DFT results

Formula, Space group, Case, Theory, Electron affinity [eV]
MoSbOF9, P21/c, "(10-1) surface, ending in O over F, F (out of SbF2), Mo, 2 F, F, F, F, F, O, SbF (out of SbF2), F, SbF2 and Mo, from the bulk band edges", r2SCAN+rVV10, 5.6